Computed values

titanium disilicide (space group Fddd), randomly distributed Ga_Si substitutional defects, 2.9 per 100 lattice sites, or 4% of the Si sites, atoms at rest, averaged over directions / LDA + Kubo-Greenwood on PBEsol geometries (remark: the extrapolation to zero broadening is over 20% unsure; may be somewhat high, as the method gives the perfect crystal a resistivity too) / residual resistivity: 7.9 μΩ cm / residual resistivity per defect concentration: 2.8 μΩ cm per % of sites
tantalum (space group Im-3m), randomly distributed Sb_Ta substitutional defects, 12.0 per 100 lattice sites, atoms at rest, averaged over directions / r²SCAN + Kubo-Greenwood on PBEsol geometries / residual resistivity: 88.5 μΩ cm / residual resistivity per defect concentration: 7.4 μΩ cm per % of sites
LaSi2 as a non-crystalline solid, melt-quenched, atoms at rest / LDA + Kubo-Greenwood on PBEsol geometries (remark: the same calculation in r2SCAN missed its lab check on glasses; such Si-rich glasses come out far too low; a learned potential made the glass) / residual resistivity: 228 μΩ cm
cobalt disilicide (space group Fm-3m), randomly distributed Cl_Co substitutional defects, 12.1 per 100 lattice sites, or 36% of the Co sites, atoms at rest, averaged over directions / LDA + Kubo-Greenwood on PBEsol geometries (remark: the true value may be far higher, owing to localization; the lattice partly rebuilt itself on relaxing; a cell changed shape, which a film might not allow; not fully relaxed) / residual resistivity: 419 μΩ cm / residual resistivity per defect concentration: 35 μΩ cm per % of sites
Mo36Si54C10 as a non-crystalline solid, melt-quenched, atoms at rest / LDA + Kubo-Greenwood on PBEsol geometries (remark: the same calculation in r2SCAN missed its lab check on glasses; glasses richer in Si come out far too low; some light atoms bonded to each other; a learned potential made the glass) / residual resistivity: 276 μΩ cm
tungsten (space group Im-3m), randomly distributed Re_W substitutional defects, 6.0 per 100 lattice sites, atoms at rest, averaged over directions / r²SCAN + Kubo-Greenwood on PBEsol geometries (remark: spin-orbit coupling, which is left out, would probably raise it) / residual resistivity: 3.3 μΩ cm / residual resistivity per defect concentration: 0.55 μΩ cm per % of sites
NiAl (space group Pm-3m), randomly placed Zn atoms on Al sites, 6.1 per 100 lattice sites, or 12% of the Al sites, atoms at rest, averaged over directions / r²SCAN + Kubo-Greenwood on PBEsol geometries / residual resistivity: 2.5 μΩ cm / residual resistivity per defect concentration: 0.41 μΩ cm per % of sites
rhodium aluminide (space group Pm-3m), randomly distributed W_Rh substitutional defects, 11.8 per 100 lattice sites, or 24% of the Rh sites, atoms at rest, averaged over directions / r²SCAN + Kubo-Greenwood on PBEsol geometries / residual resistivity: 153 μΩ cm / residual resistivity per defect concentration: 13 μΩ cm per % of sites
Ir54Ta36N10 as a non-crystalline solid, melt-quenched, atoms at rest / LDA + Kubo-Greenwood on PBEsol geometries (remark: the same calculation in r2SCAN missed its lab check on glasses; a learned potential made the glass) / residual resistivity: 186 μΩ cm
MoSi2 (space group I4/mmm), antisite disorder, long-range order parameter 0.90, where 1 is ordered and 0 random, begun with parallel moments, atoms at rest, averaged over directions, two spin channels in parallel / LDA + Kubo-Greenwood on PBEsol geometries (remark: not checked against measurements; spin mixing could raise it; the true value may be far higher, owing to localization; the host has few or slow carriers, so it may be off severalfold; relaxed without spin) / residual resistivity: 419 μΩ cm
ruthenium (space group P63/mmc), randomly distributed I_Ru substitutional defects, 6.2 per 100 lattice sites, atoms at rest, averaged over directions / PBEsol + Kubo-Greenwood / residual resistivity: 56.9 μΩ cm / residual resistivity per defect concentration: 9.1 μΩ cm per % of sites
Ru36Si54O10 as a non-crystalline solid, melt-quenched, atoms at rest / LDA + Kubo-Greenwood on PBEsol geometries (remark: the same calculation in r2SCAN missed its lab check on glasses; the true value may be far higher, owing to localization; glasses richer in Si come out far too low; its elements have begun to separate, so it may depend on the cell's size; a learned potential made the glass) / residual resistivity: 567 μΩ cm